amorphous SiOₓ with x = 1.5 (modelled as Si44O66), reaction Si-Si + NH3 → Si-NH2 + H-Si of one molecule with one Si-Si bond, at one 2.34 Å bond picked as typical, with the attacked Si bonded to 2 O and 2 Si, and the leaving Si to 4 Si at angles of 96°, 97° and 104° to the bond, in the product; r2SCAN+rVV10 (remark: the glass is a bond-switching model); Bader charge of the attacked Si 2.37 e; Bader charge of the leaving Si 0.81 e; Bader charge of the molecule's N -1.63 e; Bader charge of the transferred H -0.60 e
uncovered W(110) vs. NH₂/NH-terminated amorphous Si₃N₄ (4.3 and 4.3 per nm² respectively), initial uptake of (cyclopentadienyl)trimethoxohafnium after the inhibitor acetylacetone (enol) (100 Pa; a full layer wherever it stays), precursor partial pressure 10 Pa; transition-state theory on rev-vdW-DF2//r2SCAN+rVV10 (no better than guessing on published processes) (remark: this method missed its lab check on sticking probabilities; first steps on ideal surfaces, not a film's selectivity; one patch of a glass that a learned potential made; the slab has a lower form; this approach missed its lab check on selectivity; uptake on W(110) is rough); log10 of the uptake rate on W(110) over that on Si3N4 (150 °C) -14.9; log10 of the uptake rate on W(110) over that on Si3N4 (250 °C) -12.7; log10 of the uptake rate on W(110) over that on Si3N4 (350 °C) -11.0
tetragonal perovskite TiPbO₃, P in an interstitial position; r2SCAN; distance from the P atom to its nearest neighbour, O (charge +5) 1.62 Å; distance from the P atom to its nearest neighbour, O (charge +4) 1.64 Å; distance from the P atom to its nearest neighbour, O (charge +3) 1.69 Å; distance from the P atom to its nearest neighbour, O (charge -1) 1.67 Å
low (α) cristobalite SiO₂(101) with 4.9 nm⁻² single silanols, after Cl substitution of 0.6 nm⁻² OH, reaction OH(surface) + HCl(g) → Cl(surface) + H2O(g), in-plane supercell area: 1.63 nm2; RPBE//r2SCAN+rVV10 (remark: not checked against measurements); mean reaction energy (from zero up to this coverage) 0.12 eV
Si(001) surface with a 2×1 surface unit cell and Br termination, reaction H2(g) + Br* → H* + HBr(g) (exchange with a surface group; the two bonds swap partners) at a surface Si atom, 2.36 nm² simulation cell; r2SCAN+rVV10 (remark: not checked against measurements); adsorption energy before reaction (negative if bound) -0.03 eV; reaction energy (from the separated reactants to the separated products) 0.78 eV; reaction energy (from the separated reactants to the adsorbed products, before desorption) 0.63 eV; desorption energy of the gaseous product 0.16 eV
AlEt3 adsorbed on fluorinated monoclinic HfO2(001), with 7.6 bridging F per nm², adsorbed without dissociation, 0.95/nm²; RPBE-D3//r2SCAN+rVV10 (remark: not checked against measurements; one of several forms of this termination; counts from the monomer, though the vapour can be largely dimers; the surface is metastable, as it has a lower form); adsorption energy (negative if bound) -1.50 eV
Cl solute at the Σ9(114)[11̄0] STGB in fcc Rh, 1 solute atom per 1.23 nm²; PBEsol (remark: only its sign in r2SCAN was checked against measurements; the fracture surfaces are metastable); Rice-Wang change in the work of separation per solute atom (negative if embrittling) (solute at its most stable site on either fracture surface) -4.41 eV
bare W(110), reaction Hf(OiPr)4 → C12H27HfO4* + H* (by C-H scission; Hf(OiPr)4 = tetraisopropoxohafnium) at a full inhibitor layer of butanethiol (bound by BuSH → C4H9* + S* + ½ H2; 2.7 per nm²), 1.48 nm² cell; optB88-vdW//r2SCAN+rVV10 (remark: not checked against measurements; an unconfirmed saddle; its electronic state is in doubt); activation barrier (from the adsorbed state) 1.39 eV
YGaI [P-3m1], r2SCAN structure; HSE06 + Boltzmann transport with a constant mean free path (remark: the same calculation in r2SCAN missed its lab check; without dispersion, so weakly bound layers or chains may lie too far apart; its Fermi surface is small, so slight doping could change this greatly; so anisotropic that a polycrystal's value can lie far from the mean); ordinary weak-field Hall coefficient at 295 K (negative if electron-like) (field along a) 102 ×10⁻¹⁰ m³/C; ordinary weak-field Hall coefficient at 295 K (negative if electron-like) (field along c) -154 ×10⁻¹⁰ m³/C; ordinary weak-field Hall coefficient at 295 K (negative if electron-like) (averaged over directions) 16.9 ×10⁻¹⁰ m³/C
cyclo[C(CH₂CH₃)(SiH₃)CHCHCHCH](ads) on NiSi(111), Ni/Si-terminated; rev-vdW-DF2 (remark: this method missed its lab check on binding energies; some starts fell apart, so it may be short-lived); harmonic free energy of adsorption at 10 Pa (200 °C) -0.25 eV; harmonic free energy of adsorption at 10 Pa (300 °C) 0.07 eV; harmonic free energy of adsorption at 10 Pa (400 °C) 0.38 eV
the reaction Mo(CH2CHCH2)(CO)* → Mo(CO)* + CH2CHCH2* on Mo(321); rev-vdW-DF2; Mo-C distance in the transition state (breaking bond) 3.17 Å; magnitude of the transition state's imaginary frequency (rigid slab) 80 cm-1; net Bader charge on the adsorbate in the transition state -2.10 e; zero-point correction to the forward barrier -0.03 eV
gaseous MoMe2, name: dimethylmolybdenum; ωB97X-D3(BJ); zero-point energy 1.868 eV
ZnInGaO₄ (zinc indium gallium oxide) [R3m, rhombohedral], Zn-site Ce; DD-RSH-CAM; distance from the Ce atom to its nearest neighbour, O (charge +2) 2.08 Å; displacement of the Ce atom from the lattice site (charge +2) 0.05 Å; distance from the Ce atom to its nearest neighbour, O (charge +1) 2.20 Å; displacement of the Ce atom from the lattice site (charge +1) 0.08 Å
3C-SiC [F-43m], Cd on C's site, charge +4; r2SCAN; distance from Cd to Si (the 4 nearest Si) 2.41 Å; stretching force constant between Cd and Si (the 4 nearest Si) 8.8 eV/Å²
gaseous GeMe3(OAc)⁺, doublet, cation of: (acetato)trimethylgermane; ωB97X-D3(BJ); Hirshfeld charge on the Ge atom 0.58 e; least positive Hirshfeld charge on one methyl ligand 0.07 e; most positive Hirshfeld charge on one methyl ligand 0.22 e; Hirshfeld charge on the acetato ligand 0.07 e; Hirshfeld spin population on the Ge atom 0.12; lowest Hirshfeld spin population on one methyl ligand 0.04
TiO₂ with a rutile-type crystal structure, (101) film at +0.5% biaxial strain, space group P1, the ideal rutile cell's axes, single domain at 0 K and fixed strain; PBEsol (remark: the same calculation in r2SCAN+rVV10 missed its lab check; its symmetry isn't settled; undoped rutile TiO2 comes out much too soft); lowest principal static permittivity 229; middle principal static permittivity 243; highest principal static permittivity 780
tetragonal (P42/nmc) HfO2 with Ca on 6.25% of the cation sites and compensating vacancies on 3.12% of the O sites, clamped to the polar phase's (111) plane at 0% biaxial strain, in its own lowest orientation, one quasi-random Hf30Ca2O62 cell; r2SCAN (remark: not checked against measurements; the tetragonal cell is distorted, and is tetragonal only on average); shortest edge of the pseudocubic cell 5.105 Å; middle edge of the pseudocubic cell 5.131 Å; longest edge of the pseudocubic cell 5.163 Å
the gas-phase ion-pair formation e⁻ + MgH(NMe2) → Mg(NMe2)⁺ + H⁻ + e⁻; CCSD(T)//ωB97X-D3(BJ) (remark: not checked against measurements; a ground state's spin is unsure); thermochemical threshold energy at 0 K 9.24 eV
S-for-Ti substitution at the (101) twin interface in TiSi₂ with the C54 structure, 1 solute atom per 0.80 nm², axes chosen with a < b < c; PBEsol (remark: not checked against measurements); segregation energy from a substitutional site in bulk TiSi2 (negative if bound) (most stable site) -0.37 eV
Si₃₀C₁₀O₅₅H₃₀ model of organosilicate glass (SiCOH) with a methyl-to-silicon ratio of 1:3, one HCl molecule, TS at the bottleneck of a single cell, center 1.31 Å from the nearest atom of the guest-free glass, closest contact d(H···H) = 2.37 Å; r2SCAN+rVV10 (remark: the glass is a bond-switching model; what the saddle joins is unconfirmed; a lower path may be missing; the top is approximate, as no saddle converged); Bader charge of the molecule 0.01 e; bond length in the molecule 1.284 Å; largest displacement of an atom of the glass 1.47 Å; strain energy of the glass 0.67 eV
silicon segregated at the Ru(0001)∥O-terminated α-quartz SiO₂(0001) coincidence interface, substitutional at the Ru site under greatest compression, 0.82 nm² per solute, 13:4 supercell matching, rotation 13.9°, in-plane strain in SiO₂ of -0.9% and -0.9%; r2SCAN (remark: not checked against measurements; an idealized interface, with no sites tried inside the SiO2; a lower, rearranged form isn't counted); segregation energy from a substitutional site in bulk Ru (negative if bound) -1.26 eV
amorphous Si₃N₄ film surface with NH₂ and NH site densities of 4.3 and 4.3 nm⁻², respectively, GeH4 adsorbed, cell footprint 1.16 nm², gas pressure set to 10 Pa; transition-state theory on rev-vdW-DF2//r2SCAN+rVV10 (remark: not checked against measurements; one patch of a glass that a learned potential made; the slab has a lower form); log10 of the equilibrium fractional coverage by the intact molecule, ignoring reactions (250 °C) -8.3
perovskite SrTiO3 with 1 Mg for Ti and 2 La for Sr in 4 formula units, lowest arrangement found, stress-free, space group P1; r2SCAN+rVV10 (remark: not checked against measurements); share of O in the valence band edge 0.95; share of Ti in the conduction band edge 0.93; share of O in the conduction band edge 0.05
TiN (titanium nitride), Ti-site Sc; RPBE (remark: not checked against measurements); relaxation volume 3.3 Å³; slope of the formation energy with tensile biaxial strain in the (001) plane -83 meV/%; slope of the formation energy with tensile strain under uniaxial stress along [100] -34 meV/%